Simulation summary

trigonal K2GeF6(01-11) (terminated by 2 F over F) was studied in r2SCAN meta-GGA, where its height of occupied surface states above the valence-band maximum (VBM) equals 0.31 eV and its isotropic surface stress f (tensile positive) equals 0.3 N/m.